Relaxed structures from a DFT study of interstitial B at the 30° Shockley partial in C (Fd-3m)

They can include metastable forms and reference structures, such as a clean host or a free molecule. Learned potentials proposed many of the starting structures, and made any amorphous part.

The defect in the dipole's cell (BC576, charge +1), relaxed in r2SCAN:
577
Lattice="13.4648 -12.3769 0.6472 12.7765 12.3769 -0.4994 0 0 10.0687" pbc="T T T"
C 7.867 5.921 -0.169
C 10.815 3.852 -0.054
C 15.18 3.86 -0.05
C 16.62 4.381 -0.083
C 16.612 5.912 -0.088
C 9.343 6.426 -0.093
C 18.057 6.43 -0.131
C 9.372 7.973 -0.057
C 9.401 1.785 -0.025
C 13.77 1.801 0.003
C 10.847 2.311 -0.019
C 12.269 4.367 -0.043
C 12.263 5.908 -0.045
C 13.717 6.421 -0.044
C 13.73 7.96 -0.024
C 10.849 8.484 -0.014
C 15.178 8.47 -0.037
C 15.204 10.01 0.002
C 8.114 -0.291 0.132
C 9.505 0.239 0.073
C 10.924 10.031 0.06
C 12.369 10.546 0.065
C 8.14 -1.854 0.204
C 18.39 -4.348 0.304
C 6.737 -3.943 0.311
C 6.735 -2.456 0.303
C 5.282 -4.431 0.375
C 19.916 -3.861 0.418
C 20.106 -2.309 0.465
C 3.858 -1.86 0.473
C 3.89 -0.28 0.566
C 2.51 0.252 0.632
C 21.549 -1.79 0.737
C 2.632 1.817 0.747
C 25.897 -0.26 0.783
C 24.48 0.273 0.824
C 4.132 2.319 0.807
C 21.556 -0.219 0.914
C 4.163 3.866 0.864
C 21.674 2.389 0.998
C 21.683 3.911 1.01
C 5.646 4.361 0.978
C 20.24 1.896 1.106
C 8.61 3.844 1.143
C 18.789 4.406 1.103
C 18.784 5.927 1.103
C 7.136 6.435 1.059
C 6.028 -0.436 1.203
C 7.182 1.747 1.155
C 15.946 1.81 1.233
C 8.638 2.296 1.187
C 17.376 2.335 1.183
C 13.003 3.854 1.224
C 17.352 3.874 1.159
C 10.074 4.364 1.185
C 14.45 4.37 1.211
C 10.072 5.909 1.183
C 14.442 5.907 1.208
C 11.536 6.422 1.213
C 15.889 6.421 1.185
C 11.557 7.965 1.241
C 15.895 7.953 1.199
C 14.568 -0.256 1.317
C 18.917 -0.224 1.265
C 11.652 0.253 1.327
C 16.001 0.267 1.284
C 11.59 1.796 1.263
C 13.033 2.314 1.252
C 13.017 8.478 1.252
C 13.062 10.023 1.303
C 14.509 10.537 1.295
C 11.758 -10.538 1.397
C 13.212 -10.025 1.395
C 13.241 -8.483 1.433
C 14.703 -7.973 1.447
C 11.782 -4.376 1.447
C 13.225 -3.86 1.434
C 13.187 -2.318 1.399
C 17.617 -2.306 1.434
C 10.281 -1.815 1.413
C 14.625 -1.8 1.386
C 10.222 -0.271 1.356
C 7.346 0.204 1.351
C 10.351 -7.959 1.473
C 10.351 -6.428 1.48
C 14.71 -6.429 1.462
C 11.797 -5.914 1.459
C 16.175 -5.917 1.49
C 16.164 -4.37 1.474
C 8.883 -3.883 1.494
C 17.635 -3.846 1.51
C 8.857 -2.345 1.462
C 19.108 -1.754 1.456
C 20.236 0.42 1.456
C 19.124 -6.45 1.621
C 7.456 -5.939 1.558
C 7.45 -4.418 1.555
C 6.011 -1.91 1.552
C 20.627 -4.389 1.714
C 4.561 -3.918 1.659
C 4.577 -2.393 1.676
C 22.118 -3.881 1.842
C 4.741 0.214 1.798
C 22.204 -2.331 1.949
C 1.793 -0.269 1.876
C 0.376 0.261 1.916
C 23.673 -1.822 1.978
C 23.763 -0.251 2.071
C 22.38 0.284 2.132
C 4.867 1.767 2.062
C 22.398 1.858 2.208
C 6.386 2.249 2.305
C 6.386 3.825 2.288
C 19.504 3.932 2.346
C 20.96 4.422 2.29
C 18.1 1.842 2.435
C 19.508 2.443 2.35
C 7.862 4.353 2.364
C 16.624 4.379 2.432
C 7.865 5.912 2.353
C 16.614 5.912 2.428
C 9.338 6.426 2.428
C 18.059 6.429 2.386
C 18.127 0.278 2.493
C 9.391 1.783 2.496
C 13.774 1.801 2.518
C 10.843 2.309 2.5
C 15.211 2.32 2.492
C 10.812 3.851 2.465
C 15.183 3.859 2.466
C 12.268 4.367 2.476
C 12.262 5.908 2.473
C 13.717 6.421 2.474
C 9.36 7.975 2.46
C 13.731 7.962 2.495
C 10.835 8.485 2.506
C 15.183 8.473 2.481
C 15.217 10.015 2.52
C 13.918 -10.548 2.64
C 12.449 -1.804 2.644
C 12.397 -0.26 2.591
C 16.73 -0.244 2.559
C 9.465 0.241 2.604
C 13.83 0.259 2.567
C 10.888 10.031 2.571
C 12.349 10.546 2.583
C 11.055 -10.011 2.682
C 15.39 -10.034 2.661
C 11.072 -8.474 2.712
C 15.425 -8.491 2.707
C 12.522 -7.965 2.701
C 12.526 -6.426 2.712
C 13.979 -5.914 2.714
C 9.613 -4.388 2.74
C 13.964 -4.373 2.7
C 11.05 -3.866 2.705
C 15.419 -3.857 2.707
C 11.017 -2.325 2.672
C 15.384 -2.316 2.658
C 8.117 -1.835 2.726
C 16.842 -1.788 2.653
C 8.022 -0.3 2.66
C 16.9 -7.987 2.754
C 8.183 -6.439 2.793
C 16.91 -6.435 2.769
C 9.626 -5.92 2.751
C 18.383 -5.923 2.836
C 18.384 -4.361 2.814
C 6.717 -3.901 2.833
C 6.702 -2.355 2.825
C 5.28 -4.422 2.892
C 19.868 -3.837 2.894
C 19.881 -2.267 2.858
C 3.893 -1.859 2.989
C 3.995 -0.3 3.071
C 2.557 0.247 3.132
C 21.43 -1.779 3.155
C 20.275 0.423 3.166
C 25.881 -0.261 3.311
C 21.593 -0.224 3.343
C 2.643 1.812 3.259
C 4.136 2.31 3.32
C 24.462 0.27 3.351
C 4.164 3.862 3.378
C 20.258 1.897 3.53
C 21.68 2.394 3.495
C 21.687 3.913 3.521
C 5.645 4.359 3.494
C 18.788 4.409 3.629
C 18.784 5.929 3.627
C 7.122 6.446 3.568
C 18.965 -0.206 3.727
C 7.16 1.739 3.683
C 8.63 2.29 3.708
C 17.373 2.34 3.701
C 8.604 3.841 3.662
C 13.003 3.855 3.739
C 17.351 3.877 3.68
C 10.07 4.364 3.704
C 14.449 4.371 3.727
C 10.066 5.912 3.701
C 14.441 5.907 3.724
C 11.532 6.423 3.73
C 15.887 6.421 3.702
C 15.893 7.951 3.717
C 14.565 -0.255 3.836
C 11.655 0.253 3.834
C 15.995 0.267 3.804
C 11.591 1.797 3.777
C 15.944 1.812 3.751
C 13.033 2.315 3.767
C 11.548 7.967 3.757
C 13.012 8.479 3.768
C 13.051 10.022 3.814
C 14.507 10.538 3.807
C 11.752 -10.54 3.918
C 13.209 -10.025 3.915
C 13.225 -3.86 3.948
C 13.187 -2.318 3.909
C 10.282 -1.815 3.924
C 14.627 -1.799 3.892
C 10.229 -0.269 3.863
C 7.269 0.202 3.936
C 13.239 -8.484 3.951
C 10.352 -7.958 3.988
C 14.701 -7.973 3.964
C 10.352 -6.427 3.997
C 14.709 -6.429 3.978
C 11.797 -5.913 3.975
C 16.173 -5.918 4.006
C 11.781 -4.376 3.962
C 16.16 -4.369 3.987
C 8.884 -3.884 4.005
C 17.627 -3.845 4.021
C 8.859 -2.345 3.973
C 17.596 -2.294 3.955
C 19.077 -1.741 3.973
C 19.117 -6.451 4.135
C 7.456 -5.938 4.067
C 7.45 -4.419 4.062
C 20.597 -4.364 4.21
C 4.557 -3.921 4.181
C 4.568 -2.401 4.212
C 5.986 -1.906 4.162
C 22.082 -3.866 4.349
C 22.117 -2.316 4.431
C 1.802 -0.271 4.381
C 4.661 0.22 4.382
C 0.383 0.26 4.421
C 23.615 -1.814 4.482
C 5.971 -0.433 4.527
C 23.699 -0.25 4.598
C 4.845 1.776 4.591
C 22.256 0.297 4.653
C 22.357 1.853 4.725
C 6.378 2.26 4.826
C 6.381 3.829 4.806
C 20.961 4.413 4.806
C 18.112 1.838 4.945
C 19.536 2.347 4.864
C 19.522 3.892 4.86
C 7.857 4.358 4.88
C 16.619 4.385 4.947
C 7.855 5.924 4.866
C 16.612 5.914 4.944
C 9.328 6.435 4.943
C 18.057 6.43 4.903
C 18.199 0.309 4.995
C 9.4 1.784 5.01
C 13.769 1.802 5.033
C 10.846 2.311 5.016
C 15.204 2.324 5.006
C 10.813 3.853 4.981
C 15.179 3.862 4.981
C 12.268 4.368 4.992
C 12.261 5.909 4.989
C 13.716 6.421 4.99
C 9.338 7.99 4.973
C 13.728 7.96 5.01
C 10.82 8.49 5.018
C 15.177 8.47 4.997
C 15.203 10.01 5.037
C 12.388 -0.26 5.107
C 16.749 -0.239 5.059
C 9.505 0.239 5.107
C 13.818 0.259 5.081
C 10.86 10.032 5.077
C 12.338 10.547 5.09
C 13.92 -10.55 5.154
C 11.038 -10.02 5.2
C 15.391 -10.036 5.175
C 11.065 -8.479 5.23
C 15.424 -8.493 5.222
C 12.518 -7.969 5.218
C 12.522 -6.429 5.229
C 13.975 -5.916 5.23
C 13.958 -4.374 5.214
C 11.048 -3.865 5.222
C 15.407 -3.858 5.218
C 11.013 -2.325 5.187
C 15.361 -2.313 5.165
C 8.14 -1.854 5.239
C 12.445 -1.804 5.158
C 16.802 -1.784 5.151
C 8.114 -0.291 5.167
C 16.898 -7.99 5.27
C 8.181 -6.438 5.31
C 16.905 -6.438 5.284
C 9.624 -5.92 5.268
C 9.611 -4.387 5.257
C 18.365 -4.361 5.324
C 6.737 -3.943 5.346
C 6.736 -2.456 5.338
C 19.834 -2.242 5.331
C 18.375 -5.925 5.351
C 5.283 -4.43 5.409
C 19.841 -3.823 5.396
C 3.858 -1.86 5.508
C 3.889 -0.281 5.6
C 21.364 -1.763 5.689
C 2.509 0.252 5.666
C 25.885 -0.262 5.814
C 2.631 1.816 5.782
C 4.13 2.318 5.841
C 21.507 -0.221 5.928
C 24.465 0.267 5.853
C 4.159 3.864 5.898
C 21.667 2.386 6.03
C 21.681 3.91 6.043
C 5.641 4.36 6.012
C 20.229 1.903 6.141
C 18.787 4.411 6.136
C 18.783 5.93 6.137
C 7.112 6.451 6.084
C 6.028 -0.436 6.237
C 7.182 1.747 6.19
C 8.637 2.297 6.222
C 17.363 2.357 6.207
C 8.607 3.846 6.176
C 17.347 3.885 6.189
C 10.071 4.367 6.218
C 14.449 4.371 6.244
C 10.066 5.915 6.214
C 14.441 5.908 6.241
C 11.532 6.425 6.244
C 15.888 6.422 6.219
C 15.895 7.953 6.232
C 14.556 -0.252 6.343
C 18.863 -0.181 6.289
C 15.982 0.277 6.306
C 11.589 1.796 6.296
C 15.936 1.819 6.26
C 13.032 2.315 6.285
C 13.003 3.855 6.257
C 11.548 7.97 6.269
C 13.012 8.48 6.281
C 13.051 10.024 6.327
C 14.504 10.538 6.323
C 11.751 -10.542 6.43
C 13.208 -10.028 6.428
C 13.178 -2.318 6.424
C 17.513 -2.3 6.438
C 10.282 -1.815 6.447
C 14.61 -1.797 6.403
C 18.976 -1.725 6.398
C 10.222 -0.271 6.39
C 7.346 0.204 6.386
C 11.651 0.253 6.36
C 13.237 -8.486 6.467
C 10.349 -7.961 6.507
C 14.698 -7.976 6.481
C 10.35 -6.429 6.514
C 14.704 -6.433 6.495
C 11.796 -5.915 6.492
C 16.163 -5.924 6.522
C 11.78 -4.377 6.48
C 16.141 -4.377 6.5
C 8.884 -3.883 6.528
C 13.221 -3.86 6.464
C 17.588 -3.855 6.527
C 8.858 -2.345 6.496
C 20.211 0.425 6.489
C 7.456 -5.938 6.592
C 7.45 -4.418 6.589
C 6.011 -1.909 6.586
C 19.109 -6.451 6.651
C 20.573 -4.351 6.72
C 4.561 -3.918 6.693
C 4.578 -2.393 6.71
C 4.741 0.214 6.832
C 22.067 -3.858 6.878
C 1.79 -0.27 6.907
C 0.372 0.26 6.946
C 22.089 -2.319 6.978
C 23.619 -1.816 6.999
C 23.746 -0.253 7.099
C 4.866 1.767 7.096
C 22.364 0.28 7.159
C 22.39 1.856 7.24
C 6.386 2.25 7.339
C 6.385 3.827 7.321
C 20.958 4.421 7.325
C 19.498 2.45 7.383
C 19.502 3.936 7.381
C 7.859 4.359 7.394
C 7.86 5.925 7.378
C 18.059 6.43 7.421
C 18.071 0.345 7.49
C 9.392 1.784 7.53
C 18.074 1.874 7.455
C 10.843 2.309 7.534
C 15.206 2.323 7.525
C 10.812 3.852 7.497
C 15.18 3.862 7.5
C 12.268 4.368 7.508
C 16.621 4.383 7.467
C 12.262 5.909 7.505
C 16.613 5.914 7.463
C 9.335 6.433 7.456
C 13.717 6.422 7.506
C 9.357 7.986 7.488
C 13.73 7.962 7.525
C 10.835 8.489 7.531
C 15.182 8.473 7.513
C 15.215 10.015 7.55
C 12.395 -0.259 7.625
C 16.687 -0.224 7.579
C 9.465 0.241 7.638
C 13.824 0.26 7.6
C 13.771 1.803 7.552
C 10.89 10.034 7.593
C 12.349 10.547 7.603
C 13.915 -10.55 7.673
C 11.05 -10.015 7.714
C 15.387 -10.036 7.694
C 11.069 -8.477 7.746
C 15.42 -8.495 7.741
C 12.519 -7.968 7.736
C 12.522 -6.429 7.747
C 13.974 -5.917 7.748
C 13.955 -4.376 7.734
C 11.05 -3.866 7.74
C 15.401 -3.859 7.739
C 11.017 -2.325 7.706
C 15.335 -2.314 7.682
C 19.415 -2.317 7.674
C 12.448 -1.804 7.678
C 16.748 -1.78 7.658
C 8.023 -0.3 7.695
C 16.893 -7.992 7.789
C 8.182 -6.439 7.828
C 16.895 -6.445 7.803
C 9.626 -5.92 7.785
C 9.614 -4.388 7.774
C 18.322 -4.39 7.841
C 8.118 -1.835 7.761
C 18.36 -5.937 7.869
C 5.28 -4.422 7.927
C 6.718 -3.9 7.867
C 19.76 -3.843 7.887
C 6.702 -2.355 7.859
C 3.892 -1.859 8.021
C 3.994 -0.3 8.104
C 2.557 0.247 8.165
C 20.257 0.412 8.177
C 25.881 -0.26 8.34
C 2.643 1.812 8.293
C 21.569 -1.734 8.362
C 21.613 -0.194 8.411
C 24.463 0.271 8.382
C 4.136 2.311 8.354
C 4.164 3.863 8.413
C 21.675 2.388 8.53
C 5.646 4.361 8.528
C 20.246 1.891 8.563
C 21.683 3.91 8.556
C 7.128 6.454 8.592
C 18.722 -1.662 8.684
C 18.861 -0.16 8.675
C 7.16 1.74 8.716
C 8.631 2.291 8.741
C 17.367 2.345 8.739
C 8.605 3.843 8.693
C 17.349 3.879 8.718
C 10.072 4.364 8.735
C 18.787 4.409 8.665
C 10.07 5.911 8.731
C 18.783 5.929 8.663
C 15.887 6.42 8.737
C 15.982 0.271 8.842
C 11.591 1.797 8.812
C 15.938 1.815 8.789
C 13.033 2.315 8.802
C 13.003 3.855 8.774
C 14.449 4.37 8.762
C 14.441 5.907 8.758
C 11.536 6.423 8.761
C 11.556 7.966 8.787
C 15.893 7.951 8.751
C 13.017 8.479 8.798
C 13.059 10.023 8.843
C 14.51 10.538 8.837
C 13.208 -10.026 8.948
C 13.182 -2.318 8.95
C 14.616 -1.798 8.935
C 10.229 -0.269 8.898
C 14.558 -0.253 8.875
C 11.655 0.253 8.87
C 11.751 -10.539 8.951
C 13.238 -8.484 8.985
C 10.35 -7.96 9.023
C 14.699 -7.975 9
C 10.351 -6.428 9.031
C 14.704 -6.432 9.015
C 11.796 -5.914 9.01
C 16.165 -5.922 9.043
C 11.78 -4.376 8.999
C 16.144 -4.377 9.03
C 8.884 -3.884 9.04
C 13.223 -3.86 8.986
C 8.86 -2.345 9.008
C 17.467 -2.31 8.999
B 20.182 -1.977 9.016
C 10.284 -1.815 8.959
C 7.269 0.203 8.97
C 7.456 -5.939 9.102
C 7.45 -4.419 9.096
C 17.599 -3.851 9.063
C 19.117 -6.445 9.167
C 4.557 -3.921 9.216
C 4.567 -2.401 9.246
C 5.985 -1.906 9.196
C 20.616 -4.351 9.257
C 22.131 -3.862 9.392
C 1.804 -0.27 9.414
C 4.661 0.22 9.416
C 22.292 -2.306 9.539
C 23.705 -1.814 9.543
C 0.386 0.26 9.454
C 5.971 -0.433 9.561
C 23.726 -0.243 9.639
C 4.845 1.777 9.625
C 22.279 0.313 9.705
C 22.364 1.861 9.766
C 6.383 3.831 9.84
C 20.961 4.411 9.841
C 6.379 2.261 9.859
C 19.537 2.338 9.9
C 19.522 3.888 9.895
C 7.861 4.358 9.91
C 18.197 0.284 10.028
C 18.115 1.824 9.984
C 15.206 2.322 10.045
C 12.39 -0.26 10.145
C 16.749 -0.245 10.104
C 13.821 0.258 10.122
C 13.922 -10.548 10.187
C 11.042 -10.015 10.235
C 15.393 -10.035 10.209
C 11.015 -2.325 10.224
C 15.361 -2.313 10.224
C 12.447 -1.804 10.198
C 16.799 -1.788 10.222
C 11.067 -8.477 10.265
C 15.426 -8.491 10.257
C 12.519 -7.967 10.253
C 16.901 -7.987 10.305
C 8.18 -6.439 10.345
C 12.523 -6.428 10.265
C 16.91 -6.433 10.321
C 9.624 -5.921 10.303
C 13.976 -5.916 10.267
C 9.611 -4.387 10.292
C 13.959 -4.374 10.255
C 11.049 -3.865 10.258
C 15.41 -3.858 10.265
C 18.388 -5.918 10.388
